Simulation summary

| compound | case | theory | remark | reaction energy (from the separated reactants to the separated products) [eV] |
|---|---|---|---|---|
| a-HfO2 with a surface OH coverage of 6.7 per nm² | reaction [C6H6N]* + Hf(OiPr)4 → OiPr* + [C6H6N]Hf(OiPr)3 (Hf(OiPr)4 = tetraisopropoxohafnium) at a full inhibitor layer of aniline (bound by aniline + OH* → C6H6N* + H2O; 4.2 per nm²), 1.19 nm² cell | optB88-vdW//r²SCAN+rVV10 | not checked against measurements; one patch of a glass that a learned potential made; the separated products may be too high | 0.67 |